{"compound": "Rh2CrGa", "space_group": "I4/mmm", "method": "r²SCAN", "cell volume per atom [Å^3/atom]": 13.6}
{"compound": "orthorhombic Tl4IBr3", "space_group": "Cmmm", "method": "r²SCAN", "electronic band gap at the r2SCAN level without SOC [eV]": 2.17}
{"compound": "Sc2Co3Si", "space_group": "R-3m", "method": "r²SCAN", "magnitude of e²qQ/h at the Co site [MHz]": 38.9, "highest nuclear quadrupole resonance frequency of cobalt [MHz]": 8.12, "principal EFG component Vzz at the Si site [×10²¹ V/m²]": -1.07, "(Vxx − Vyy)/Vzz at the Si site": 0.00}
{"compound": "orthorhombic LiBa4Y2Cu5O14", "space_group": "Fmm2", "method": "r²SCAN", "average QTAIM charge of Li [e]": 0.90, "average QTAIM charge of Ba [e]": 1.55, "average QTAIM charge of Y [e]": 2.24, "average QTAIM charge of Cu [e]": 1.14, "average QTAIM charge of O [e]": -1.23}
{"compound": "Y5Bi4Se", "space_group": "I4/m", "method": "r2SCAN+rVV10", "interband part of Im ε(ω) at a photon energy of 0.5 eV": 2.2, "interband part of Im ε(ω) at a photon energy of 0.75 eV": 1.3, "interband part of Im ε(ω) at a photon energy of 1 eV": 2.9, "interband part of Im ε(ω) at a photon energy of 1.25 eV": 6.9, "interband part of Im ε(ω) at a photon energy of 1.5 eV": 7.6, "interband part of Im ε(ω) at a photon energy of 2 eV": 11}
{"compound": "monoclinic Sn5Se4S", "space_group": "C2/m", "method": "r2SCAN+rVV10", "bulk modulus [GPa]": 56}
{"compound": "monoclinic Li2NiMnTi2O8", "space_group": "C2/m", "method": "r2SCAN+U", "energy separation to the next valence band of the same spin [eV]": 0.28}
{"compound": "triclinic C26H20Eu2N4O18", "space_group": "P-1", "method": "r2SCAN+rVV10", "single-crystal elastic constant C45 [GPa]": -0.1, "single-crystal elastic constant C46 [GPa]": -6.9, "single-crystal elastic constant C56 [GPa]": 0.9}